Calculated properties

crystal & space group & case & theory & remark & result \\
\hline
GaN:Mn (P63mc, [Mn] = 1.2×10²¹ cm⁻³, 2.78% of Ga sites) & - & neutral dopants in a periodic supercell, lattice constants fixed at the undoped r2SCAN values, 3m site symmetry, without SOC & TASK on r2SCAN geometries & not checked against measurements; the valence band edge is ill-defined & minority-channel Mn d-level centroid in the conduction band, E − E$_{VBM}$ 4.67 eV; lower band edge of the minority-spin Mn d states inside the conduction band, above E$_{V}$ 4.38 eV; top of the minority-spin Mn d level in the conduction band above the valence band edge 5.15 eV; filling fraction of the minority-spin Mn d level resonant with the conduction band 0.0 %; localisation on Mn of the minority-spin Mn d level resonant in the conduction band 76 % \\
gas-phase dissociative electron attachment e⁻ + FeCpEt(CO)2 → FeCpEt(CO)⁻ (rearranged) + CO & - & - & PBE0-D3(BJ)//ωB97X-D3(BJ) & not checked against measurements; the double hybrid and the other functionals disagree & thermodynamic threshold (T = 0 K) 0.37 eV \\
wurtzite aluminium nitride & - & substitutional Ta impurity at the Al site, net magnetization 2 μB (q = 0), 3 μB (q = -1) & r2SCAN meta-GGA & - & configuration coordinate displacement ΔQ for the 0/-1 transition 5.35 amu^½ Å; largest atomic displacement between the 0 and -1 charge states 0.36 Å \\
alpha-quartz silicon dioxide & P3$_{2}$21, No. 154 & complex of F at an interstitial site and a substitutional Sn impurity at the Si site, most stable configuration of each charge state & HSE06 hybrid DFT & the supercell may bias an open shell's anisotropy; not checked against measurements & strain derivative of the formation energy in charge state 0 under tensile biaxial strain in the (001) plane -159 meV/%; strain derivative of the defect formation energy for uniaxial stress along [100] (tensile strain positive), charge state 0, minimum over defect orientations -108 meV/%; strain derivative of the defect formation energy for uniaxial stress along [100] (tensile strain positive), charge state 0, maximum over defect orientations -48 meV/% \\
lone Ga ad-atom on Mo(110) & - & - & transition-state theory on r2SCAN+rVV10 & this method missed its lab check on barriers & per-path rate constant for hopping in the lowest-barrier direction at 25 °C 28000 s⁻¹; per-path rate constant for hopping in the lowest-barrier direction at 100 °C 1.1e+06 s⁻¹; per-path rate constant for hopping in the lowest-barrier direction at 250 °C 7.6e+07 s⁻¹; per-path rate constant for hopping in the lowest-barrier direction at 400 °C 7.8e+08 s⁻¹ \\
saddle point for the gas-phase IrCl(CO)$_{3}$ + SiH$_{2}$Cl$_{2}$ → IrH(CO)$_{3}$ + SiHCl$_{3}$ ligand-exchange reaction & - & step 2 of 2 along the singlet reaction coordinate & ωB97X-D3(BJ) & - & magnitude of ν$_{imag}$ 130 cm-1; r(Ir–Si) for the extra bond linking the two reactants 2.61 Å; Mayer bond index of the additional Ir–Si bond joining the two reactants 0.42; Hirshfeld charge of the first reactant fragment 0.15 e \\
monoclinic (P21/c) Hf$_{0.5}$Zr$_{0.5}$O$_{2}$ with Sc on 6.25% of cation sites and Cl on 3.12% of anion sites & - & σ = 0, single SQS configuration, Hf$_{15}$Zr$_{15}$Sc$_{2}$O$_{62}$Cl$_{2}$ & r2SCAN+rVV10 & - & mean Born dynamical charge of Sc 3.85 e; mean Born dynamical charge of Hf 5.18 e; mean Born dynamical charge of Zr 5.26 e; mean Born dynamical charge of O -2.61 e; mean Born dynamical charge of Cl -1.18 e \\
monoclinic Al$_{7}$BN$_{8}$ & Cm, No. 8 & substitutional Sr impurity at the B site, chemically ordered alloy & DD-RSH-CAM & a charge may not be stable; this method missed its lab check on levels & E$_{ZPL}$ (electron capture, initial charge 0) 4.63 eV; Franck–Condon relaxation energy on electron trapping by the 0 charge state 0.88 eV; average phonon energy for electron capture in charge state 0 80 meV; lower bound on the Huang–Rhys factor S for electron capture in charge state 0 11.0; classical barrier for nonradiative electron capture in the 0 charge state 3.99 eV; PL band maximum ħω_max for radiative capture of a CBM electron in charge state 0 3.75 eV \\
clean (110)-oriented RuAl surface & - & C atom (bonded to 3 H and N, and to Ru of the surface; one of 4 alike) of intact adsorbed Ta(NMe2)5, at a coverage of 1.00/nm² & RPBE ΔSCF on r2SCAN+rVV10 geometries & not checked against measurements; at best metastable, as a reacted form is lower & C 1s binding energy plus the adsorbate-free surface's work function, minus the 1s binding energy of C bonded to 3 H and N in gas-phase Ta(NMe2)5 -0.96 eV \\
Cr diffusion in bulk hcp Ru & - & - & DFT (PBEsol) & the same calculation in r2SCAN missed its lab check & Q (formation + migration) 5.20 eV \\
near-interface Si vacancy bearing 3 H atoms in the Si$_{4}$O$_{5}$N$_{2}$/Si(001) stack & - & z = 1.0 Å into Si, with z = 0 at interface 1 & HSE06 hybrid DFT & one site in one model; this method missed its lab check & E(+1/0) − E$_{V}$, with E$_{V}$ of Si 0.59 eV; E(0/-1) − E$_{V}$, with E$_{V}$ of Si 1.01 eV \\
β-Ga$_{2}$O$_{3}$, clean (010) surface & - & ordered monolayer of the thiol C18H38S (R-SH → RS* + H*, R = octadecyl, H* on a surface anion), 4.37 × 10¹⁴ molecules/cm², 3 per cell & rev-vdW-DF2 & this kind of calculation missed its lab check & height of the monolayer's topmost atom above that of the uncoated surface, excluding hydrogen atoms 19.9 Å \\
amorphous oxide with a metal composition of In:Ga:Zn = 1:4:1 & - & Ga atom (neighbours O at 1.87, 1.93, 2.00, 2.00 and 2.02 Å; nearest metal Ga at 2.77 Å; 2.17 Å from the defect) at an O vacancy (charge +2; the missing O was bonded to 1 In and 2 Ga; nearest metals In at 1.8 Å, Ga at 2.2 Å, Ga at 2.5 Å, In at 3.2 Å and Ga at 3.5 Å) & LAK ΔSCF on r2SCAN geometries & not checked against measurements; a learned potential made the glass; includes a lasting rearrangement of the glass; without the cell's charged background, about 0.2 eV higher per unit of positive charge & gallium 2p core-level binding energy minus its mean value in the film without defects 0.34 eV \\
cubic purple gold & Fm-3m, No. 225 & freestanding NW (wire axis ∥ [100], D = 1.17 nm), wire stoichiometry Al$_{24}$Au$_{12}$, 36 atoms in the 1D unit cell, temperature 300 K, axial current flow & PBEsol + non-self-consistent spin-orbit coupling on rescaled r2SCAN geometries & not checked against measurements; partly reconstructed from the ideal cut & ballistic conductance for a Fermi level shift of -0.2 eV 6.69 G₀; ballistic conductance for a Fermi level shift of -0.1 eV 7.37 G₀; ballistic conductance for a Fermi level shift of +0.1 eV 5.99 G₀; ballistic conductance for a Fermi level shift of +0.2 eV 5.69 G₀ \\
thermal ALD of NiAl on Al-terminated NiAl(100) from NiCl2, then Al(CH3)2Cl, then H2 & - & doses: 10 Pa for 2 s then 100 Pa for 10 s then 100 Pa for 10 s, with 5 s purges & a mean-field microkinetic model on RPBE//rev-vdW-DF2 (worse than guessing on published processes) & this model missed its lab check; growth may be false or begin too cold, as the functionals may put it too far downhill; growth from the precursor alone may be false; saturation is unsure, as dense layers rebuild the surface; self-limited growth, off the film's composition, with solid C favoured & net Al growth per cycle at 200 °C 0.65 atoms/nm²; net Ni growth per cycle at 200 °C 0.99 atoms/nm² \\
H-covered GaN(0001) & - & reaction Zn(C2H5)2(g) + H* → ZnC2H5* + C2H6(g) (exchange with a surface group; the molecule's C atom bonds to the surface group's H atom, and the rest of the molecule stays on the surface) at a surface Ga atom, H on three top atoms in four, 1.05 nm² cell & r2SCAN+rVV10 & not checked against measurements & binding energy before reaction (negative if bound) -1.16 eV; ΔE$_{rxn}$ from the separated reactants to the separated products -1.05 eV \\
(2×1) Si(100) with one hydrogen atom chemisorbed on each atom of the surface dimers & - & etch step (*Si)2(*SiH)SiH + H(g) → (*Si)2SiH2 + *SiH (H• breaking the Si-Si dimer bond; doped with P; P in place of a subsurface Si, two bonds from the site), supercell cross-section 1.18 nm² & r2SCAN+rVV10 & a state is metallic, and so sensitive to the k-mesh; the radical is already chemically bound & zero-point energy correction to the adsorption energy prior to reaction 0.06 eV \\
hydroxyl-terminated wurtzite ZnO(0001) with bridging OH at a surface density of 5.6 nm⁻² & - & Si atom (in ClH2Si; bonded to 2 H and Cl, and to O of the surface) of reacted SiH2Cl2 (split into ClH2Si (on O) and Cl (on Zn)), at a coverage of 0.92/nm² & PBEsol ΔSCF on r2SCAN+rVV10 geometries & its lab check passed, but had no case like this; the slab has an unscreened polarization field; the slab's own field lowers the top's lines by roughly 0.2 eV against the substrate's; other products may be lower & Si 2p3/2 binding energy (referenced to the vacuum level of the adsorbate-free surface, calibrated to one measured line) 104.87 eV \\
oxygen vacancy (V_O) in amorphous indium gallium zinc oxide with In:Ga:Zn = 2:1:3 & - & E$_{F}$ = E$_{CBM}$, μ = ½E(O$_{2}$) & HSE06 hybrid DFT & a learned potential made the glass; not checked against measurements & std. dev. of formation energy over sites, q = +2 0.77 eV \\
pristine monoclinic ZrO$_{2}$(-111) & - & C atom (bonded to 2 O, and to O and Zr of the surface) of intact adsorbed CO2, at a coverage of 0.75/nm² & PBEsol ΔSCF on r2SCAN+rVV10 geometries & its lab check passed, but had no case like this; less sure, as electrons probably drifted into a level that the hole pulls down & C 1s binding energy (referenced to the vacuum level of the adsorbate-free surface, calibrated to one measured line) 294.36 eV \\
H-Ge(111) surface with each top Ge atom singly terminated & - & etch step (*Ge)SiH2F → *GeF + SiH2(g) (SiH2 leaving), supercell cross-section 1.25 nm² & r2SCAN+rVV10 & other bonds change too; the saddle covers only part of the step & Δμ$_{z}$ per cell (TS − initial surface, z pointing out of the surface) -0.14 e Å; partial atomic charge (Hirshfeld) of the reacting Ge in the transition structure 0.15 e; partial atomic charge (Hirshfeld) of the reacting Si in the transition structure 0.16 e; partial atomic charge (Hirshfeld) of the reacting F in the transition structure -0.14 e \\
β-trisilicon tetranitride & - & substitutional vanadium impurity at the Si site, charge -1, spin 1, about Cs symmetry, nucleus: Si with 4 N at 1.67 to 1.75 Å, 3.07 Å from the atom with the most spin, mean of 2 alike & DD-PBE0 on HSE06 geometries & the isotropic part lacks core polarization & ²⁹Si a$_{iso}$ -8.74 MHz; anisotropic HF interaction constant b for ²⁹Si (defined by A∥ = a + 2b) -0.56 MHz \\
the reaction CH3OH* + F* → CH3O* + HF* on Rh(111) precovered with 9.9 F per nm² & - & 1.01 nm² cell & harmonic transition-state theory on RPBE//rev-vdW-DF2 & - & log10 of the forward rate coefficient in s⁻¹ per surface site at 200 °C, for unit coverages of the reactants 5.7; log10 of the forward rate coefficient in s⁻¹ per surface site at 300 °C, for unit coverages of the reactants 7.1; log10 of the forward rate coefficient in s⁻¹ per surface site at 400 °C, for unit coverages of the reactants 8.1 \\
F2 adsorbed on fluorinated bixbyite In2O3(111), with 3.4 bridging F per nm² & - & coverage 0.56 per nm², intact & r2SCAN+rVV10 & not checked against measurements; at best metastable, as a reacted form is lower in r2SCAN+rVV10 & ΔE$_{ads}$ (negative means binding) -0.46 eV \\